Calculations on F on O's site next to Ga on Zr's site in monoclinic ZrO2 (P21/c) (charge +1, spin 1/2, on the O site with 3 Zr at a mean 2.09 Å, about C1 symmetry, nucleus: Zr with 7 O at 2.03 to 2.30 Å, 2.3 Å from the atom with the most spin) with HSE06 (remark: a lower, rearranged state exists; the isotropic part lacks core polarization) yield a b(⁹¹Zr) (axial hf coupling, A∥ = a + 2b) of 0.52 MHz.

With DD-PBE0 on HSE06 geometries, we obtain for Si on Hf's site next to W on Hf's site in HfZrO4 (Pc) (polar orthorhombic phase, Hf and Zr in alternate (001) planes, charge -1, spin 3/2, about C1 symmetry, nucleus: Zr with 7 O at 2.05 to 2.28 Å, 3.42 Å from the atom with the most spin) (remark: hardly checked against measurements for such a metal; the isotropic part lacks core polarization) a b(⁹¹Zr) (axial hf coupling, A∥ = a + 2b) of -0.29 MHz.